DFT results

* ordered AgTe2I0.5Cl0.5 [C2, monoclinic]: r2SCAN+rVV10 magnetic moment 0.0 Bohr magnetons per atom
* TaVW4Al2 [P-4m2, tetragonal]: r2SCAN magnetic moment 0.0 Bohr magnetons per atom
* rorisite (calcium chloride fluoride) [P4/nmm, tetragonal]: r2SCANh formation enthalpy -3.5 eV/atom
* Li2BaSi [Pmmn]: r2SCAN magnetic moment 0.0 Bohr magnetons per atom
* Rb3(OH)3·2H2O [P1, triclinic]: r2SCAN+rVV10 theoretical VBM–CBM gap 4.3 eV
* TiFe5Si4 [Immm]: PBE formation enthalpy -0.6 eV/atom
* Ba2InO3F [P4/nmm, tetragonal]: HSE06 theoretical E_g (direct) 4.44 eV
* PI4Cl3 [P-1]: HSE06 theoretical VBM–CBM gap 2.0 eV
* Na3RhTe6 [R-3c, rhombohedral]: r2SCAN+rVV10 formation enthalpy -0.6 eV/atom
* Li2MgGa [Fm-3m]: PBE theoretical density 2.67 g/cm3, formation energy ΔE_cp relative to the most competing phases 34 meV atom⁻¹, atomization energy per atom 2.04 eV/atom, DOS at E_F 0.31 per eV per atom
* Ti2MnRh [P4/mmm, tetragonal], spin-restricted: r2SCAN theoretical density 7.65 g/cm3, atomization energy per atom 5.09 eV/atom, DOS at E_F 0.191 per eV per atom
* CrIrP [P-62m, hexagonal]: PBE largest atom-resolved magnetic moment 2.47 Bohr magnetons, J_s 0.00 T, magnitude of the spin polarization at the Fermi level 0.0 %, min(E_non-FM) − E_FM -184 meV per magnetic atom
* SrCrO2 [P4/mmm, tetragonal]: r2SCAN+rVV10 largest atom-resolved magnetic moment 2.71 Bohr magnetons, J_s 0.00 T, min(E_non-FM) − E_FM -346.2 meV per magnetic atom
* HfZr3CN3 [Pm-3m]: r2SCAN V/N 12 Å^3/atom
* CaBeCdP2 [P2_1/m, monoclinic]: PBE magnetic moment 0.0 Bohr magnetons per atom
* MnFeScO4 [P-4m2, tetragonal]: r2SCAN theoretical density 4.58 g/cm3, formation energy ΔE_cp relative to the most competing phases 30 meV atom⁻¹, atomization energy per atom 5.85 eV/atom
* HfTaFe4 [F-43m, cubic]: r2SCAN largest atom-resolved magnetic moment 2.39 Bohr magnetons, J_s 1.04 T, magnitude of the spin polarization at the Fermi level 2 %, min(E_non-FM) − E_FM 147 meV per magnetic atom
* Mn4NCl5 [I-4, tetragonal]: r2SCAN+U+rVV10 V/N 24 Å^3/atom
* MnSiN2 (manganese silicon nitride) [Pna2_1, orthorhombic]: r2SCAN largest atom-resolved magnetic moment 3.86 Bohr magnetons, J_s 0.00 T, min(E_non-FM) − E_FM -264.4 meV per magnetic atom
* ZrVW8 [P4/n, tetragonal]: PBE magnetic moment 0.0 Bohr magnetons per atom
* NaZnP [P4/nmm, tetragonal]: r2SCAN formation enthalpy -0.5 eV/atom
* Fe2CrO3F3 [P-3, trigonal]: r2SCAN+U V/N 11 Å^3/atom
* BiNiReO6 [P312]: r2SCAN+U largest atom-resolved magnetic moment 1.67 Bohr magnetons, J_s 0.00 T, min(E_non-FM) − E_FM -2 meV per magnetic atom
* FeScNbO6 [P1, triclinic], element: Li: the filling of voids (a learned potential's choice of filling) incorporated Li content x (atoms/f.u.) 1